Simulation summary

[B3LYP-D4/C-PCM with 12 explicit outer waters] [Au(C2H5NO2)(OH)(H2O)2]²⁺ in aqueous solution, square planar, singlet, ligand bound by 1 amine N, protonated at carboxyl O; ligand, in any protonation state: glycinate (remark: a structure keeps a stray imaginary mode): mean bond length from Au to the ligand's amine N = 2.037 Å, mean bond length from Au to hydroxide = 1.971 Å, mean bond length from Au to water = 2.035 Å, number of hydrogen bonds donated to the outer waters = 6, number of hydrogen bonds accepted from the outer waters = 3